- NiCoF4 [Cmmm], (001) biaxial strain, ε = +1.2%: PBE maximum spin magnetic moment on a single atom 2.514 μB, energy relative to the unstrained structure 1.479 meV atom⁻¹, avg. in-plane stress (+ = tension) 1.669 GPa
- Cr2V4O9F3 [Amm2]: r2SCAN maximum spin magnetic moment on a single atom 2.910 μB
- AlFeBi2O6 [R3], (0001) biaxial strain, ε = +1%: r2SCAN (remark: not the ground state) maximum spin magnetic moment on a single atom 4.099 μB, energy relative to the unstrained structure 2.324 meV atom⁻¹, avg. in-plane stress (+ = tension) 3.443 GPa
- Sr4Mn2TlO9 [Fmm2]: PBE+U maximum spin magnetic moment on a single atom 3.540 μB
- VMoS3Te [P3m1], (0001) plane strained biaxially by +2.4%, remaining dimensions unchanged: LDA maximum spin magnetic moment on a single atom 0.317 μB
- MnSe [Cmc2_1]: HSE06 maximum spin magnetic moment on a single atom 4.268 μB
- Ca2CoNi6P4 [Pmn21]: PBE maximum spin magnetic moment on a single atom 0.000 μB
- Sr4ZrMn3O12 [Cmmm]: PBE+U maximum spin magnetic moment on a single atom 3.400 μB
- MnAs2F12 [I-42d]: PBE+U maximum spin magnetic moment on a single atom 4.700 μB
- Cu3Ni9O16 [P-4m2]: PBE+U maximum spin magnetic moment on a single atom 2.020 μB
- Gd3Si2O8Br [Ima2]: PBE+U maximum spin magnetic moment on a single atom 6.840 μB
- Nb3CrS6 [P6_322], AFM, alternating (0001) planes: PBEsol maximum spin magnetic moment on a single atom 2.441 μB, ΔE vs. ferromagnetic start 32.98 meV per Cr atom